DFT results

* model 3 of an O vacancy near the interface of SiO2 on polar 4H-SiC faces, 3.8 Å into a-SiO2 from interface 1, SiO2/4H-SiC(0001) (Si face), 2 Si neighbors: hybrid DFT (HSE06) (remark: one site in one model; a metastable level; includes a wider rearrangement of the stack; the carrier is trapped on other atoms nearby; its rebonding leaves an atom further out short of a bond; this method missed its lab check) +1/0 CTL referenced to the 4H-SiC VBM 0.68 eV, +1/0 ionization level below the CBM of 4H-SiC 2.46 eV, +1/0 trap level above the valence band edge of amorphous SiO2 3.31 eV, depth of the (+1/0) defect level below the conduction band edge of amorphous SiO2 4.16 eV